First-principles data

PBEsol predicts that orthorhombic YSc₃InN₅ (space group Cmcm) has a relative energy vs. I4mm ordering of 4.114 meV/atom.
PW91 predicts that orthorhombic SrYCoO₄ (space group Cmcm) (ordered Amm2 structure with 78% unlike-atom pairs) (remark: doubtful: it includes the strain energy of another functional's geometry) has a relative energy vs. I4mm ordering of 39.65 meV/atom.
PBEsol gives orthorhombic Li₂SrTaNbO₇ (space group Cmcm) a relative energy vs. I4mm ordering of 0.204 meV/atom.
r²SCAN predicts that orthorhombic YSc₂In₂N₅ (space group Amm2) has a relative energy vs. I4mm ordering of 0.012 meV/atom.